DFT results

IGZO [No. 10], F_i-Sn_Ga pair, Ga and Zn ordered in rows, charge +1, spin 1/2, about Cs symmetry, nucleus: Sn with 5 O at 2.01 to 2.11 Å and 1 F at 2.07 Å, part of the defect, 4.28 Å from the atom with the most spin; HSE; integrated spin magnetization in the atom's Voronoi volume 0.000 electrons; integrated d spin density inside the atomic PAW sphere 0.001 electrons
amorphous SiO2 with 4.1×10¹⁴ OH/cm², reaction Mo(cht)(CO)3 → Mo(cht)(CO)2* + CO (Mo(cht)(CO)3 = tricarbonyl(cycloheptatriene)molybdenum) at a full inhibitor layer of trimethoxy(propyl)silane (bound by Si(nPr)(OMe)3 + H* → SiC5H13O2* + CH4O; 2.8 per nm²), less one molecule per cell,, 1.45 nm² of surface per supercell; optB88-vdW//r²SCAN+rVV10 (remark: not checked against measurements; one patch of a glass that a learned potential made; the slab has a lower form); reaction energy from the separated reactants to the adsorbed products 0.11 eV; reaction energy to the fully separated products, referenced to the separated reactants 0.51 eV